Calculated properties

r2SCAN+rVV10 on rescaled r2SCAN geometries gives one Cl atom captured by the W monovacancy in W2C [P-31m, #162] (Cl in a W vacancy surrounded by 3 W and 5 C, C host atoms displaced from ideal sites, vacancy creation included, Cl supplied from Cl2 gas, removed W to pure W) (remark: not checked against measurements) a solution energy E_sol excluding zero-point energy of 2.72 eV and an energy of solution corrected for zero-point vibrations using r2SCAN frequencies of 2.77 eV.
RPBE on r2SCAN geometries gives Pt substituting for Al in Ni2Al3 [P-3m1, #164] (energetically preferred site among the inequivalent ones) (remark: not checked against measurements) a solution energy of Pt relative to bulk Pt and bulk Al of 0.41 eV.
r2SCAN+rVV10 predicts that one N2 molecule in a-As2Se3 (lowest-energy interstitial site of one cell, centre 3.27 Å from the nearest pristine host atom, shortest contact with the host N···Se 3.38 Å) (remark: not checked against measurements; a learned potential made the glass) has a solution energy E_sol (gas-phase reference, negative = bound) of -0.16 eV and a zero-point vibrational energy (ZPVE) correction to the solution energy of 0.02 eV.
DFT-r2SCAN predicts that a-SiOₓ with x = 1.5 and one extra Ir atom (in charge state -1, EF = (E_VBM + E_CBM)/2, averaged over the most favourable site per cell) (remark: not checked against measurements; the glass is a bond-switching model) has a formation energy in the Ir-rich limit (bulk Ir reference) of 1.18 eV and a solution energy relative to a free Ir atom of -5.93 eV.
DFT-r2SCAN gives one I atom captured by the N monovacancy in HfN [Fm-3m, #225] (I coordination: 6 Hf + 12 N, incl. E_f of the N vacancy, μ_I from I2(g), μ_N from elemental N) (remark: not checked against measurements; the small cell strains the trapped impurity, raising its energy) a solution energy E_sol excluding zero-point energy of 11.82 eV and a solution energy E_sol including zero-point energy of 11.85 eV.
optB86b-vdW on r2SCAN geometries predicts that Pt substituting for B in HfB2 [P6/mmm, #191] (Δμi ≤ 0 and vacancy E_f ≥ 0 as the only bounds on the rich limits, no limits from other compounds) (remark: not checked against measurements; may not be converged with the cell's size) has a solution energy of Pt under Hf-rich conditions, relative to bulk Pt of 2.47 eV and a solution energy of Pt under B-rich conditions, relative to bulk Pt of 4.03 eV.
HSE06 on r2SCAN geometries predicts that one additional La atom in an amorphous borosilicate network with four B atoms per 15 Si atoms (in charge state +1, EF = (E_VBM + E_CBM)/2, averaged over the most favourable site per cell) (remark: not checked against measurements; the glass is a bond-switching model) has a solution energy relative to a free La atom of -5.31 eV.
PBEsol on r2SCAN geometries predicts that an added Y atom in a-Hf41Si11N48 (initially placed in the largest voids and relaxed, averaged over sites) (remark: not checked against measurements; a learned potential made the glass) has a formation energy in the Y-rich limit (bulk Y reference) of -0.59 eV.